When chalcopyrite lithium indium telluride (temperature: 300, mass of: In, mass: 7.0) is calculated with Boltzmann equation in r²SCAN+rVV10, with In's mass set to 7, the Tr(κ_ph)/3 at T = 300 K from the phonon Boltzmann equation at the r2SCAN level, with one atomic species assigned a different mass is 5.40 W/m-K, the maximum directional κ_L at 300 K from the r2SCAN phonon Boltzmann transport equation with one element's mass modified is 6.43 W/m-K, the minimum over directions of the lattice thermal conductivity κ_l at 300 K from r2SCAN Boltzmann transport with mass substitution on one element is 4.88 W/m-K, the κ_lat anisotropy ratio (max/min) at 300 K from the r2SCAN phonon BTE with mass substitution on a single element is 1.32, the mean phonon thermal conductivity of the isotopically pure crystal at 300 K from the Boltzmann transport equation in r2SCAN, with the mass of one element altered is 5.56 W/m-K and the r²SCAN BTE mode-averaged phonon linewidth normalized by frequency at 300 K with mass substitution on one element is 1.65 %.
When tetragonal Ag2InGaTe4 (I-4) (temperature: 300, mass of: Ag, mass: 63.5) is calculated with Boltzmann equation in r²SCAN+rVV10, with Ag's mass set to 63.5, the Tr(κ_ph)/3 at T = 300 K from the phonon Boltzmann equation at the r2SCAN level, with one atomic species assigned a different mass is 1.84 W/m-K, the maximum directional κ_L at 300 K from the r2SCAN phonon Boltzmann transport equation with one element's mass modified is 1.89 W/m-K, the minimum over directions of the lattice thermal conductivity κ_l at 300 K from r2SCAN Boltzmann transport with mass substitution on one element is 1.74 W/m-K, the κ_lat anisotropy ratio (max/min) at 300 K from the r2SCAN phonon BTE with mass substitution on a single element is 1.09, the mean phonon thermal conductivity of the isotopically pure crystal at 300 K from the Boltzmann transport equation in r2SCAN, with the mass of one element altered is 1.85 W/m-K and the r²SCAN BTE mode-averaged phonon linewidth normalized by frequency at 300 K with mass substitution on one element is 3.49 %.
When orthorhombic Ag2ZnIn2S5 (C2221) (temperature: 300, mass of: Ag, mass: 27.0) is calculated with Boltzmann equation in r²SCAN, with Ag's mass set to 27, the Tr(κ_ph)/3 at T = 300 K from the phonon Boltzmann equation at the r2SCAN level, with one atomic species assigned a different mass is 2.14 W/m-K, the maximum directional κ_L at 300 K from the r2SCAN phonon Boltzmann transport equation with one element's mass modified is 2.26 W/m-K, the minimum over directions of the lattice thermal conductivity κ_l at 300 K from r2SCAN Boltzmann transport with mass substitution on one element is 2.01 W/m-K, the κ_lat anisotropy ratio (max/min) at 300 K from the r2SCAN phonon BTE with mass substitution on a single element is 1.12, the mean phonon thermal conductivity of the isotopically pure crystal at 300 K from the Boltzmann transport equation in r2SCAN, with the mass of one element altered is 2.14 W/m-K and the r²SCAN BTE mode-averaged phonon linewidth normalized by frequency at 300 K with mass substitution on one element is 5.30 %.
We ran Boltzmann equation in r²SCAN, with Ti's mass set to 178.5 on Sr4Hf3TiO12 (P-1) (temperature: 300, grain: 20, mass of: Ti, mass: 178.5) and found that its Tr(κ_ph)/3 at T = 300 K from the phonon Boltzmann equation at the r2SCAN level, with one atomic species assigned a different mass is 2.74 W/m-K, its maximum directional κ_L at 300 K from the r2SCAN phonon Boltzmann transport equation with one element's mass modified is 2.85 W/m-K, its minimum over directions of the lattice thermal conductivity κ_l at 300 K from r2SCAN Boltzmann transport with mass substitution on one element is 2.59 W/m-K, its κ_lat anisotropy ratio (max/min) at 300 K from the r2SCAN phonon BTE with mass substitution on a single element is 1.10, its mean phonon thermal conductivity of the isotopically pure crystal at 300 K from the Boltzmann transport equation in r2SCAN, with the mass of one element altered is 2.75 W/m-K and its r²SCAN BTE mode-averaged phonon linewidth normalized by frequency at 300 K with mass substitution on one element is 3.74 %.
When rhombohedral ZnInAsTe (R3m) (temperature: 300, mass of: Te, mass: 74.9) is calculated with Boltzmann equation in r²SCAN, with Te's mass set to 74.9, the Tr(κ_ph)/3 at T = 300 K from the phonon Boltzmann equation at the r2SCAN level, with one atomic species assigned a different mass is 12.66 W/m-K, the maximum directional κ_L at 300 K from the r2SCAN phonon Boltzmann transport equation with one element's mass modified is 13.58 W/m-K, the minimum over directions of the lattice thermal conductivity κ_l at 300 K from r2SCAN Boltzmann transport with mass substitution on one element is 10.82 W/m-K, the κ_lat anisotropy ratio (max/min) at 300 K from the r2SCAN phonon BTE with mass substitution on a single element is 1.25, the mean phonon thermal conductivity of the isotopically pure crystal at 300 K from the Boltzmann transport equation in r2SCAN, with the mass of one element altered is 12.85 W/m-K and the r²SCAN BTE mode-averaged phonon linewidth normalized by frequency at 300 K with mass substitution on one element is 1.23 %.
When rhombohedral CdGa4As4S (R3m) (temperature: 300, mass of: Cd, mass: 200.6) is calculated with Boltzmann equation in r²SCAN, with Cd's mass set to 200.6, the Tr(κ_ph)/3 at T = 300 K from the phonon Boltzmann equation at the r2SCAN level, with one atomic species assigned a different mass is 12.94 W/m-K, the maximum directional κ_L at 300 K from the r2SCAN phonon Boltzmann transport equation with one element's mass modified is 16.84 W/m-K, the minimum over directions of the lattice thermal conductivity κ_l at 300 K from r2SCAN Boltzmann transport with mass substitution on one element is 5.15 W/m-K, the κ_lat anisotropy ratio (max/min) at 300 K from the r2SCAN phonon BTE with mass substitution on a single element is 3.27, the mean phonon thermal conductivity of the isotopically pure crystal at 300 K from the Boltzmann transport equation in r2SCAN, with the mass of one element altered is 13.27 W/m-K and the r²SCAN BTE mode-averaged phonon linewidth normalized by frequency at 300 K with mass substitution on one element is 0.70 %.
When monoclinic Mg2SnGeN4 (Pc) (temperature: 300, mass of: Mg, mass: 72.6) is calculated with Boltzmann equation in r²SCAN, with Mg's mass set to 72.6, the Tr(κ_ph)/3 at T = 300 K from the phonon Boltzmann equation at the r2SCAN level, with one atomic species assigned a different mass is 45.94 W/m-K, the maximum directional κ_L at 300 K from the r2SCAN phonon Boltzmann transport equation with one element's mass modified is 49.49 W/m-K, the minimum over directions of the lattice thermal conductivity κ_l at 300 K from r2SCAN Boltzmann transport with mass substitution on one element is 44.12 W/m-K, the κ_lat anisotropy ratio (max/min) at 300 K from the r2SCAN phonon BTE with mass substitution on a single element is 1.12, the mean phonon thermal conductivity of the isotopically pure crystal at 300 K from the Boltzmann transport equation in r2SCAN, with the mass of one element altered is 50.99 W/m-K and the r²SCAN BTE mode-averaged phonon linewidth normalized by frequency at 300 K with mass substitution on one element is 0.51 %.